formula & space group & case & functional & remark & result \\
\hline
free-standing TiO$_2$(001) thin film (rutile, P42/mnm, 10 cation layers) & - & ε$_{xx}$ = ε$_{yy}$ = +2%, clean slab & r²SCAN on r²SCAN+rVV10 geometries & not checked against measurements & surface energy (mean of both faces, relative to the equally strained crystal) 1.41 J/m2; magnitude of the difference between its faces' vacuum levels 0.03 eV \\
AlN(0001) surface with 3/4 of the topmost Al atoms terminated by NH$_2$ and the remaining 1/4 by NH$_3$ & - & O atom (in CHO2, which has no bond to the surface; bonded to C; accepting 2 H bonds from N; one of 2 alike) of reacted HCOOH (split into CHO2 (with no bond to the surface) and H (on N)), adsorption density 1.00 nm⁻² & r²SCAN+rVV10 & the slab has an unscreened polarization field; other products may be lower & bond length O-C 1.24 Å; shortest hydrogen-bond length from H to its acceptor (accepted from N) 2.02 Å; height above the adsorbate-free surface's top heavy atom 2.3 Å \\
H-covered InP(001)-2×2 & - & reaction GaCl(g) → GaCl* (adsorption of a growth species), one H on each dimer, 1.39 nm² cell & r²SCAN+rVV10 & not checked against measurements & adsorption energy (negative if bound) -0.94 eV \\
surface decomposition of SiCl$_3$I* to SiCl$_2$I* + Cl* on the Si termination of Mo$_3$Si(110) & - & - & RPBE//rev-vdW-DF2 & an adsorbed state has a lower form, perhaps behind a barrier; DFT didn't follow the whole path; the reactant is unbound in this method, so this means little & activation barrier from the adsorbed reactant 0.30 eV \\
CuAl$_2$ (copper dialuminide) & I4/mcm & copper-site germanium & DFT (r2SCAN) & not checked against measurements & solution energy (against bulk Ge and bulk Cu) 1.29 eV \\
bare Si(100) p(2×2) surface with tilted dimers & - & surface Si atom (bonded to 3 Si, and to Ga of the adsorbate; 0.2 Å below the adsorbate-free surface's top heavy atom) beside reacted GaEt3 (split into C4H10Ga (on Si) and C2H5 (on Si)), adsorption density 0.85 nm⁻² & r²SCAN on r²SCAN+rVV10 geometries & other products may be lower & Bader charge of Si (ground state) -0.10 e; Bader charge of Si (with the core hole, counting its charge) -1.28 e \\
Y2B3C2 & Cmmm & r2SCAN structure, axes a < c < b & r²SCAN + Boltzmann transport with a constant mean free path & this method missed its lab check; a component's sign depends on the scattering that is assumed; the bands' parts of the mean Hall coefficient nearly cancel, so unequal scattering could change even its sign & ordinary weak-field Hall coefficient at 295 K (negative if electron-like) (field along a) -0.470 ×10⁻¹⁰ m³/C; ordinary weak-field Hall coefficient at 295 K (negative if electron-like) (field along b) -1.49 ×10⁻¹⁰ m³/C; ordinary weak-field Hall coefficient at 295 K (negative if electron-like) (field along c) 2.52 ×10⁻¹⁰ m³/C; ordinary weak-field Hall coefficient at 295 K (negative if electron-like) (averaged over directions) 0.185 ×10⁻¹⁰ m³/C \\
amorphous InGaZnO$_4$ & - & O atom (bonded to 2 In and 1 Ga; 3.89 Å from the defect) at an O vacancy (charge +2; the missing O was bonded to 1 Ga and 2 Zn; nearest metals Zn at 2.2 Å, Ga at 2.5 Å, Zn at 2.8 Å, Ga at 3.1 Å and Ga at 3.5 Å) & DFT (r2SCAN) & such values missed their lab check; a learned potential made the glass & quadrupole coupling C_Q of ¹⁷O -4.73 MHz; field-gradient asymmetry η 0.68 \\
cyclo[CCH(O)CH$_2$CH$_2$CCHCH$_2$CH](ads) + O(ads) → cyclo[CCH(O)CH$_2$CH$_2$CCHCHCH](ads) + OH(ads) on Rh(111) & - & - & harmonic transition-state theory on optB88-vdW//rev-vdW-DF2 & the same calculation in rev-vdW-DF2 missed its lab check on barriers & log10 of the forward rate constant in s⁻¹ (200 °C, per site at unit coverages) 0.0; log10 of the forward rate constant in s⁻¹ (300 °C, per site at unit coverages) 2.3; log10 of the forward rate constant in s⁻¹ (400 °C, per site at unit coverages) 4.0; log10 of the backward rate constant in s⁻¹ (300 °C, per site at unit coverages) -1.2 \\
H scission step SiH$_3$OC(CF$_3$)(CHC(CF$_3$)(O))* → SiH$_2$OC(CF$_3$)(CHC(CF$_3$)(O))* + H* on the (111) facet of Ir & - & - & harmonic transition-state theory on RPBE//rev-vdW-DF2 & the path may rise further; it probably has a faster way to split; only an estimate, as no saddle converged; the reactant is unbound in this method, so this means little & log10 of the forward rate constant in s⁻¹ (200 °C) 9.0; log10 of the forward rate constant in s⁻¹ (300 °C) 9.7; log10 of the forward rate constant in s⁻¹ (400 °C) 10.1 \\
HCl adsorbed on α-cristobalite SiO2(101) with 2.4 OSiMe3 and 2.4 OH per nm² & - & coverage 0.61 per nm², intact & r²SCAN+rVV10 & distant slab atoms move, so it may depend on the cell's size; one of several forms of this termination & deformation energy of the surface 0.12 eV; deformation energy of the adsorbate 0.02 eV; interaction energy of the deformed adsorbate and surface -0.63 eV; nonlocal dispersion term of the adsorption energy -0.16 eV; zero-point energy change on adsorption 0.06 eV; highest harmonic wavenumber of the adsorbate 2422 cm-1 \\
an O dangling bond (backed by one Si) with Cl in place of the O near the interface of SiO2 on the polar faces of 4H-SiC & - & 3.3 Å into the amorphous SiO2 from interface 1, the Si face, (0001), of 4H-SiC against SiO2 & hybrid DFT (HSE06) & one site in one model; not checked against measurements & passivation reaction energy (negative if exothermic) exchanging atoms with Cl2 molecules and O2 molecules (Fermi level at mid-gap of 4H-SiC) -0.41 eV \\